First-principles data

1. ZB indium monophosphide, $\mathrm{V_{In}}$-$\mathrm{Si_{In}}$, charge -1, C1 symmetry: RPBE at r2SCAN's lattice average distance between the defect Si and its 4 neighbouring P atoms in a supercell of 64 lattice sites sampled at a single k-point 2.311 angstrom